[r2SCAN] LuZnGe2 (#123): volume = 18.2 Å³/atom
[r2SCAN] ScRh4Cd3 (#139): volume = 16.2 Å³/atom
[r2SCAN+rVV10] ZnIn2SiAs4 (#121): volume = 24.5 Å³/atom
[r2SCAN+rVV10] Sc3CuO (#221): volume = 16.0 Å³/atom
[r2SCAN+rVV10] Ba2Si5N8 (#31): volume = 12.5 Å³/atom
[r2SCAN+U] Mn7V5O16 (P-1): volume = 11.3 Å³/atom
[r2SCAN] HfZr2C3 (P-3m1): volume = 12.9 Å³/atom
[r2SCAN] LaPd5P2 (#71): volume = 16.9 Å³/atom